Computed values

IrK2H2F8 in P21/c / DFT-r2SCAN / per-atom electron population of the occupied F(2p) states: 5.6 / fluorine 2p band centre (filled states only, valence band top at zero): -4.51 eV
C4N5S3 in P-1 / r²SCAN+rVV10 / per-atom electron population of the occupied C(2p) states: 2.3 / carbon 2p band centre (filled states only, valence band top at zero): -7.00 eV / per-atom electron population of the occupied N(2p) states: 3.4 / nitrogen 2p band centre (filled states only, valence band top at zero): -4.62 eV / per-atom electron population of the occupied S(3p) states: 3.2 / sulfur 3p band centre (filled states only, valence band top at zero): -4.91 eV
ZrPaCrO6 in P-31c / r²SCAN+U / per-atom electron population of the occupied Zr(4d) states: 1.7 / zirconium 4d band centre (filled states only, valence band top at zero): -3.48 eV / per-atom electron population of the occupied O(2p) states: 4.8 / oxygen 2p band centre (filled states only, valence band top at zero): -2.66 eV
C4H2Ag2O4 in P21/c / r²SCAN+rVV10 / per-atom electron population of the occupied Ag(4d) states: 9.8 / silver 4d band centre (filled states only, valence band top at zero): -2.32 eV / per-atom electron population of the occupied H(1s) states: 0.6 / hydrogen 1s band centre (filled states only, valence band top at zero): -6.41 eV / per-atom electron population of the occupied C(2p) states: 2.2 / carbon 2p band centre (filled states only, valence band top at zero): -5.89 eV
BaRuIrO6 in P312 / DFT-r2SCAN / per-atom electron population of the occupied Ba(5p) states: 5.9 / barium 5p band centre (filled states only, valence band top at zero): -11.58 eV / per-atom electron population of the occupied Ru(4d) states: 5.6 / ruthenium 4d band centre (filled states only, valence band top at zero): -4.35 eV / per-atom electron population of the occupied Ir(5d) states: 6.4 / iridium 5d band centre (filled states only, valence band top at zero): -4.19 eV
Sn2CuAgTe4 in Fmm2 / r²SCAN+rVV10 / per-atom electron population of the occupied Sn(5p) states: 2.2 / per-atom electron population of the occupied Te(5s) states: 1.8 / band center ε_5s − EF of occupied Te states: -11.60 eV / per-atom electron population of the occupied Te(5p) states: 4.4 / band center ε_5p − EF of occupied Te states: -3.07 eV
PdLaBN in P4/nmm / DFT-r2SCAN / per-atom electron population of the occupied La(5d) states: 1.7 / band center ε_5d − EF of occupied La states: -3.34 eV / per-atom electron population of the occupied La(4f) states: 0.2 / band center ε_4f − EF of occupied La states: -2.98 eV / per-atom electron population of the occupied Pd(4d) states: 9.1 / band center ε_4d − EF of occupied Pd states: -3.94 eV
FeSeO3F in P21/c / r²SCAN+U / per-atom electron population of the occupied Fe(3d) states: 5.6 / iron 3d band centre (filled states only, valence band top at zero): -5.68 eV / per-atom electron population of the occupied Se(4p) states: 2.0 / selenium 4p band centre (filled states only, valence band top at zero): -4.62 eV / per-atom electron population of the occupied O(2p) states: 5.0 / oxygen 2p band centre (filled states only, valence band top at zero): -2.65 eV
Ba2Pd3Au in R-3m / DFT-r2SCAN / per-atom electron population of the occupied Ba(5p) states: 6.0 / band center ε_5p − EF of occupied Ba states: -14.09 eV / per-atom electron population of the occupied Pd(4d) states: 9.6 / band center ε_4d − EF of occupied Pd states: -2.72 eV / per-atom electron population of the occupied Au(5d) states: 9.7 / band center ε_5d − EF of occupied Au states: -4.84 eV
VZrGe in I4/mmm / DFT-r2SCAN / per-atom electron population of the occupied Zr(4d) states: 3.1 / band center ε_4d − EF of occupied Zr states: -1.87 eV / per-atom electron population of the occupied V(3d) states: 3.9 / band center ε_3d − EF of occupied V states: -1.50 eV / per-atom electron population of the occupied Ge(4s) states: 1.3 / band center ε_4s − EF of occupied Ge states: -9.07 eV
LaPdCu in C2/m / DFT-r2SCAN / per-atom electron population of the occupied Cu(3d) states: 9.7 / band center ε_3d − EF of occupied Cu states: -2.97 eV
Al3CoSc3Si2 in P-62m / DFT-r2SCAN / per-atom electron population of the occupied Sc(3d) states: 1.9 / band center ε_3d − EF of occupied Sc states: -2.31 eV / per-atom electron population of the occupied Co(3d) states: 8.0 / band center ε_3d − EF of occupied Co states: -1.81 eV / per-atom electron population of the occupied Al(3p) states: 2.4 / band center ε_3p − EF of occupied Al states: -3.84 eV
GaRh4Sb in Cmcm / DFT-r2SCAN / per-atom electron population of the occupied Rh(4d) states: 8.4 / band center ε_4d − EF of occupied Rh states: -2.64 eV / per-atom electron population of the occupied Ga(4s) states: 1.1 / band center ε_4s − EF of occupied Ga states: -7.40 eV / per-atom electron population of the occupied Ga(4p) states: 2.1 / band center ε_4p − EF of occupied Ga states: -4.07 eV
AgPdCa4 in P4/mcc / DFT-r2SCAN / per-atom electron population of the occupied Pd(4d) states: 9.7 / band center ε_4d − EF of occupied Pd states: -2.97 eV / per-atom electron population of the occupied Ag(4d) states: 9.9 / band center ε_4d − EF of occupied Ag states: -5.08 eV
YLaCs2Se4 in P2/m / r²SCAN+rVV10 / per-atom electron population of the occupied Se(4p) states: 4.9 / selenium 4p band centre (filled states only, valence band top at zero): -1.24 eV
Rb3Cu2NiCl9 in P-3m1 / r²SCAN+U / per-atom electron population of the occupied Rb(4p) states: 6.0 / band center ε_4p − EF of occupied Rb states: -8.83 eV / per-atom electron population of the occupied Cu(3d) states: 9.5 / band center ε_3d − EF of occupied Cu states: -2.96 eV / per-atom electron population of the occupied Ni(3d) states: 8.3 / band center ε_3d − EF of occupied Ni states: -3.61 eV
Co6Fe6Y2P7 in P-6 / DFT-r2SCAN / per-atom electron population of the occupied P(3p) states: 3.7 / band center ε_3p − EF of occupied P states: -5.32 eV
BiSc6P2S3 in C2/m / DFT-r2SCAN / per-atom electron population of the occupied P(3p) states: 4.1 / band center ε_3p − EF of occupied P states: -3.56 eV / per-atom electron population of the occupied S(3p) states: 4.8 / band center ε_3p − EF of occupied S states: -5.21 eV
CaFeOSe in Cmc21 / DFT-r2SCAN / per-atom electron population of the occupied Fe(3d) states: 6.3 / iron 3d band centre (filled states only, valence band top at zero): -2.94 eV / per-atom electron population of the occupied O(2p) states: 5.3 / oxygen 2p band centre (filled states only, valence band top at zero): -4.93 eV / per-atom electron population of the occupied Se(4p) states: 5.2 / selenium 4p band centre (filled states only, valence band top at zero): -3.15 eV
iron fluorosulfate in C2/c / r²SCAN+U / per-atom electron population of the occupied F(2p) states: 5.7 / fluorine 2p band centre (filled states only, valence band top at zero): -3.11 eV
PbBAsS4 in P21 / r²SCAN+rVV10 / per-atom electron population of the occupied Pb(6s) states: 1.9 / lead 6s band centre (filled states only, valence band top at zero): -6.72 eV / per-atom electron population of the occupied Pb(6p) states: 1.5 / per-atom electron population of the occupied B(2p) states: 2.3 / per-atom electron population of the occupied As(4s) states: 1.8 / arsenic 4s band centre (filled states only, valence band top at zero): -9.75 eV
Sr6Ag5 in Immm / DFT-r2SCAN / per-atom electron population of the occupied Ag(4d) states: 9.9 / band center ε_4d − EF of occupied Ag states: -4.98 eV
AuBa2Ge in P21/m / DFT-r2SCAN / per-atom electron population of the occupied Ge(4p) states: 4.0 / band center ε_4p − EF of occupied Ge states: -1.55 eV
La2RhZn16 in R3m / DFT-r2SCAN / per-atom electron population of the occupied Zn(3d) states: 10 / band center ε_3d − EF of occupied Zn states: -7.58 eV